Simulation summary

| crystal | space group | case | theory | specific surface energy [J/m²] |
|---|---|---|---|---|
| Ba4CuZn | P4/mmm | (110) surface, 11.3 Å film | GGA-PBEsol | 0.4 |
| KCuTe (11-20) surface | #194 | 11.0 Å slab | HSE06 hybrid DFT | 0.3 |
| NdO2 (neodymium dioxide) | #12 | (0 1 0) slab, 6.0 Å slab | PET-OMat-S+D3(BJ) (machine-learned potential) | 1.4 |
| La3RhAl3Ge2 | P-62m | (10-10) surface, 6.2 Å film | r2SCAN meta-GGA | 1.0 |